Calculated properties

TeO3 in R-3c, #167 / PBE / modulus of elasticity in shear 95 GPa / Young's modulus (Y) 212 GPa
CaIr in Pm-3m, #221 / r2SCAN / formation energy -0.07 eV atom⁻¹